First-principles data

crystal  space group  method  mean Cu Bader volume [Å3]  mean Pd Bader volume [Å3]  mean Se Bader volume [Å3]
CuPd2Se2  Ibam  r2SCAN  11.2  16.6  19.7